| crystal | space group | system | method | remark | electron affinity [eV] |
|---|---|---|---|---|---|
| BaSiTe$_3$(100) surface | P$\bar{1}$ | 11.3-Å-thick slab | PBEsol | - | 3.4 |
| YAlO3 | Pnma | (001) surface, 10.3 Å film | HSE12 | - | 1.8 |
| HfSeTe | P2$_1$/m | free-standing 2D crystal, 1 ML | HSE06+D3(BJ) | doubtful: this k-mesh is coarse for a metal | 4.7 |
| ordered AlAs$_{0.5}$Sb$_{0.5}$(11$\bar{2}$0) surface | P3m1 | 4.2-Å-thick slab | vdW-DF3-opt1 | - | 3.9 |
| ordered W$_{0.5}$Mo$_{0.5}$S$_2$ | Pc | free-standing 2D crystal, 2-layer | MS-PBEl | - | 3.9 |
| YSc$_4$N$_5$ (yttrium scandium nitride) | C2/m | (100) facet, 18.6-Å-thick slab | PBEsol | - | 3.6 |
| zinc silicate(101) surface | I$\bar{4}$2m | 12.1-Å-thick slab | PBEsol | - | 4.4 |
| ordered Hg$_{0.4}$Zn$_{0.6}$Se$_{0.8}$Te$_{0.2}$(010) surface | R3m | 4.2-Å-thick slab | HSE03 | - | 3.7 |
| AsP | P2/m | free-standing 2D crystal, 2-layer | r²SCAN+D3(BJ) | - | 4.2 |
| ordered In$_{0.2}$Al$_{0.8}$P$_{0.4}$As$_{0.6}$(010) surface | Cm | 6.0-Å-thick slab | r²SCAN+D3(BJ) | - | 4.9 |
| Mg$_2$AgAlS$_4$ (magnesium silver aluminum sulfide) | I$\bar{4}$2m | (100) facet, 14.2-Å-thick slab | LDA | - | 5.1 |
| AcLaS$_4$ (actinium lanthanum sulfide) | - | (010) thin film, ≈8-Å-thick layer with the outermost Ac substituted by Y, indices in the ordered crystal's lattice basis | SOGGA | - | 3.3 |
| RhSnTe (rhodium tin telluride) | P2$_1$/c | (110) facet, 8.8-Å-thick slab | HISS+SOC | doubtful | 4.8 |
| K2PuCl6 | C2/m | (110) surface, 11.7 Å film | LDA+U | doubtful: the cells may differ in a second way, such as a distortion that only some of them made, so their differences needn't come from the stated change | 5.7 |
| CaLaAgTe$_3$ (calcium lanthanum silver telluride) | P2$_1$/m | (010) facet, 10.8-Å-thick slab | HISS+SOC | - | 3.8 |
| PtOF$_2$ | - | free-standing 2D crystal | r²SCAN+D3(BJ)-ATM | - | 8.2 |
| ordered Sn$_{0.5}$Ge$_{0.25}$Si$_{0.25}$(010) surface | Pm | H-passivated thin film, t = 6.4 Å | LDA | - | 3.2 |
| Ca$_3$InN$_3$ (calcium indium nitride) | Cmcm | (001) facet, 5.0-Å-thick slab | HISS | - | 2.6 |
| Sn$_2$PtS$_6$ (tin platinum sulfide) | - | free-standing 2D crystal | PBEsol | - | 4.8 |
| MgPb2S2Se | P3m1 | (11-20) surface, 6.1 Å film | PBEsol | - | 4.0 |
| CsHg$_2$GaTe$_4$ (cesium mercury gallium telluride) | I222 | (001) facet, 18.9-Å-thick slab | rMS-RPBEl | - | 3.6 |
| GaAlNAs | Pmn21 | (100) surface, 8.7 Å film | r2SCAN | - | 3.8 |
| ordered Sn$_{0.8}$Ge$_{0.2}$S$_{0.2}$Se$_{1.8}$ | Cm | free-standing 2D crystal, 2-layer | rVV10 | doubtful | 5.7 |
| AgIBr$_2$(100) surface | C2/m | 14.7-Å-thick slab | r²SCAN+D4 | - | 5.1 |
| Cu$_2$SiS$_3$(100) surface | Imm2 | 10.9-Å-thick slab | r2SCAN | - | 4.7 |
| In$_3$Se$_2$S$_2$(010) surface | C2/m | 7.7-Å-thick slab | r²SCAN+D3(BJ)-ATM | - | 3.8 |
| InAl3P3As | Cm | (010) surface, 9.9 Å film | r²SCAN+D3(BJ)-ATM | - | 4.4 |
| LaPbSbO6 | P312 | (11-20) surface, 5.5 Å film | r²SCAN+rVV10 | - | 5.0 |
| Pb$_2$SnSeTe$_2$(11$\bar{2}$0) surface | P3m1 | 4.4-Å-thick slab | r2SCAN | - | 3.4 |
| KMnCl3 | P4/mbm | (101) surface, 8.1 Å film | PBEsol | not the ground state | 4.0 |
| FrSnTe3 | P-1 | (001) surface, 7.1 Å film | PBEsol | - | 3.2 |
| BaAgBiS3 (100) surface | P21/m | 8.2-Å-thick slab | r2SCAN | - | 4.6 |